We ran AM05 on Bi2Ca2SSr2 (space group I4/mmm) (uniaxial strain ∥ [001]: -3%) and found that its calculated band-gap energy is 0.46 eV. When InBiTa2O8 (space group P-1) is calculated with HSE06, the volume per atom is 12.7 Å³ per atom. When ZnAg3 (space group Pm-3m) is calculated with HSEsol, the calculated band-gap energy is 0.00 eV. When CaN2O8Sn (space group C2/m) is calculated with r²SCAN (remark: doubtful), the orientationally averaged effective hole mass (harmonic average) is 2.302 m_0. When MgPb4S2Se3 (space group Immm) is calculated with r²SCAN, the volume per atom is 26.6 Å³ per atom. When ordered Mg0.4Cd0.2Hg0.2Zn0.2S (space group Cm) is calculated with PBEsol, the ΔH_f is -0.89 eV per atom. When Cl2K5N (space group R-3m) is calculated with r²SCAN, the ρ is 1.908 g/cm3, the nearest-neighbor distance averaged over all atoms is 2.955 Å, the a is 4.940 Å, the unit-cell parameter c is 34.63 Å and the mean first-shell distance ⟨R⟩ for the K site is 3.068 Å. We ran MS1 on Ba2OS (space group R-3m) and found that its ΔH_f is -2.40 eV per atom. When Au2MgMnN2Ni4 (space group I4/mmm) ((100) in-plane biaxial strain of -1%) is calculated with HSE03 (remark: not the ground state), the calculated band-gap energy is 0.00 eV. When EuRhSi (space group P4/nmm) is calculated with PBEsol, the ΔH_f is -0.93 eV per atom. When BN (space group F-43m) (+2.4% uniaxial strain along [001], other dimensions held) is calculated with r²SCAN, the nearest-neighbor distance averaged over all atoms is 1.577 Å, the smallest first-neighbour distance of boron is 1.577 Å and the longest B bond length in the first coordination shell is 1.577 Å. We ran r²SCAN on wurtzite GaN (space group P63mc) (+2.4% uniaxial strain along [11-20]) and found that its a is 3.189 Å, its unit-cell parameter c is 5.173 Å, its ρ is 6.009 g/cm3, its nearest-neighbor distance averaged over all atoms is 1.952 Å, its smallest first-neighbour distance of gallium is 1.952 Å and its longest Ga bond length in the first coordination shell is 1.963 Å. In experiments on unstrained GaN (P63mc), the density is 6.15 g/cm³ (298 K). In experiments on unstrained GaN (wurtzite, P63mc), a = 3.189, c = 5.185 Å (298 K). We ran PBEsol on YZr2Ni (space group P4mm) and found that its elastic Debye temperature θ_D is 287.4 K. When Se3SnTeZr (space group P3m1) is calculated with AM05+SOC, the electronic DOS in a window of about ±0.2 eV centered on the Fermi energy is 0.214 states/eV per atom. When NbSi2Ti3 (space group Cmmm) is calculated with AM05, the electronic DOS in a window of about ±0.2 eV centered on the Fermi energy is 0.798 states/eV per atom. We ran r2SCAN+D3(BJ) on ordered In0.5Ga0.5BiS (space group Cm) ([001], [010] shear strain component = +2.25%) and found that its lowest optical-branch frequency at the BZ center (negative for an imaginary mode) is 44.51 cm-1.